At the DFT (r2SCAN) level, RbKSiF6 (space group F-43m) shows a high-frequency dielectric constant of 1.87, a frequency of the lowest-lying optical mode of 75 1/cm, a maximum zone-center phonon frequency with LO-TO splitting of 797 1/cm and a polar coupling factor 1/ε(∞) − 1/ε(0) of 0.342. According to DFT (r2SCAN), Ba1 P2 Se6 Sn1 (space group P2$_1$) has a high-frequency dielectric constant of 7.12. At the DFT (r2SCAN) level, Ba2YNbO6 (space group Fm-3m) shows a high-frequency dielectric constant of 4.43, a lowest optical phonon frequency at Γ of -79 1/cm and a maximum zone-center phonon frequency with LO-TO splitting of 808 1/cm. According to DFT (r2SCAN), Rb$_4$WRe$_2$O$_{12}$ (rubidium tungsten rhenium oxide) (space group P$\bar{3}$m1) has a high-frequency dielectric constant of 2.54, a lowest optical phonon frequency at Γ of -33 1/cm and a maximum zone-center phonon frequency with LO-TO splitting of 1010 1/cm. According to DFT (r2SCAN), ZnC2N3 (space group P-1) has a high-frequency dielectric constant of 3.67. At the hybrid DFT (HSE06) level, Au1 P1 Si1 (space group P6$_3$mc) shows a high-frequency dielectric constant of 11.10, a lowest optical phonon frequency at Γ of 54 1/cm and a maximum zone-center phonon frequency with LO-TO splitting of 567 1/cm. According to DFT (r2SCAN), RbCu$_2$Br$_3$ (rubidium copper bromide) (space group Cmcm) has a high-frequency dielectric constant of 3.59. At the DFT (r2SCAN) level, fergusonite YNbO$_4$ (space group C2/c) shows a high-frequency dielectric constant of 4.47, a frequency of the lowest-lying optical mode of 131 1/cm and a maximum zone-center phonon frequency with LO-TO splitting of 844 1/cm.